| compound | space group | functional | result |
|---|---|---|---|
| Ni₂CoGa | P4/mmm | DFT-r2SCAN | maximum on-site magnetic moment 1.78 μB; spontaneous magnetization 0.56 T; Fermi-level spin polarization magnitude 64 %; E(lowest non-FM order) − E(FM) 87.2 meV per magnetic atom |
| Pt₃Cu₉Al₄ | P4̄3m | DFT-PBE | formation energy -0.38 eV atom⁻¹ |